Calculated properties

DFT-r2SCAN gives MnIrCl6 (C2) a depth of absorption at 30.4 nm by TDDFT of 75.4 nm, a depth of absorption at 58.4 nm by TDDFT of 9.3 nm, a reflectance at 30.4 nm by TDDFT of 0.40 % and a reflectance at 58.4 nm by TDDFT of 11.7 %.
DFT-r2SCAN predicts that Rb2TcBr6 (Fm-3m) has a depth of absorption at 30.4 nm by TDDFT of 47.9 nm, a depth of absorption at 58.4 nm by TDDFT of 10.4 nm, a reflectance at 30.4 nm by TDDFT of 0.42 %, a reflectance at 58.4 nm by TDDFT of 8.6 % and a depth of absorption at 30.4 nm over that at 58.4 nm of 4.6.
DFT-r2SCAN predicts that Zr2CoSi2 (C2/m) has a depth of absorption at 30.4 nm by TDDFT of 10.8 nm, a depth of absorption at 58.4 nm by TDDFT of 29.8 nm, a reflectance at 30.4 nm by TDDFT of 2.38 % and a reflectance at 58.4 nm by TDDFT of 8.2 %.
DFT-r2SCAN predicts that Ag3Mo3O9(AsO4) (P-1) has a depth of absorption at 30.4 nm by TDDFT of 15.2 nm, a depth of absorption at 58.4 nm by TDDFT of 9.6 nm, a reflectance at 30.4 nm by TDDFT of 0.73 % and a reflectance at 58.4 nm by TDDFT of 5.7 %.
DFT-r2SCAN gives CoRu (Pmma) a depth of absorption at 30.4 nm by TDDFT of 18.3 nm, a depth of absorption at 58.4 nm by TDDFT of 4.9 nm, a reflectance at 30.4 nm by TDDFT of 1.16 % and a reflectance at 58.4 nm by TDDFT of 19.0 %.
DFT-r2SCAN gives LiC6 (P6/mmm) a depth of absorption at 30.4 nm by TDDFT of 28.2 nm, a depth of absorption at 58.4 nm by TDDFT of 5.6 nm, a reflectance at 30.4 nm by TDDFT of 1.2 % and a reflectance at 58.4 nm by TDDFT of 21.9 %.
DFT-r2SCAN gives columbite MnNb2O6 a depth of absorption at 30.4 nm by TDDFT of 11.4 nm, a depth of absorption at 58.4 nm by TDDFT of 8.5 nm, a reflectance at 30.4 nm by TDDFT of 1.25 % and a reflectance at 58.4 nm by TDDFT of 7.6 %.
DFT-r2SCAN predicts that VRh4Pt4 (I4/mmm) has a depth of absorption at 30.4 nm by TDDFT of 10.8 nm, a depth of absorption at 58.4 nm by TDDFT of 4.1 nm, a reflectance at 30.4 nm by TDDFT of 2.21 % and a reflectance at 58.4 nm by TDDFT of 23.5 %.